Calculated properties

Q: What does r2SCAN+rVV10 give for Pnma CoB(110) on Fd-3m MgAl2O4(110)?
A: The smallest cross-interface atomic separation is 1.43 Å and the interface dipole is 1.08 eV.

Task: estimate the r2SCAN+rVV10 result for cubic Nb3Sn(100) on a cubic MnSe(100) substrate.
Answer: smallest cross-interface atomic separation 2.80 Å and interface dipole 0.62 eV